Computed values

PBEsol predicts that a neutral Fe-on-Co antisite in B2 CoFe (Pm-3m) (32-atom cell, Co-rich) has a defect formation enthalpy ΔH<sub>f</sub> of -0.01 eV.

PBEsol gives the neutral Hf<sub>Ti</sub> defect in rhombohedral hafnium titanium carbide (HfTiC<sub>2</sub>) (#166) (28-atom cell) a N(E) within ~0.4 eV of E<sub>F</sub> of 0.160 states/eV per atom.